Computed values

Calculations on the holmium gallium bromide HoGaBr₆ (#12) with r2SCAN+rVV10 yield an atomic volume of 33.4 Å3/atom.
With r2SCAN, we obtain for Sc₂OH₄ (#160) an atomic volume of 8.2 Å3/atom.